Computed values

AgCu₃In₂ [P3m1] | r2SCAN | calculated band gap 0.0 eV